DFT results

Q: What does r²SCAN give for a C_i center in SrNb8O14 [Pbam]?
A: The change of the cell's net moment with one C atom added is 0.00 μB.

Q: What does r²SCAN give for a C_i center in ZrNb5C6 [C2/m]?
A: The change of the cell's net moment with one C atom added is 0.00 μB.

Task: estimate the r²SCAN result for a C_i center in Hf2ZrN2 [R-3m].
Answer: change of the cell's net moment with one C atom added 0.00 μB

Q: What does r²SCAN give for a C_i center in Zr8C4O3 [C2/m]?
A: The change of the cell's net moment with one C atom added is 0.00 μB.

Q: What does r²SCAN give for interstitial C in YZrN2 [R-3m]?
A: The change of the cell's net moment with one C atom added is 0.00 μB.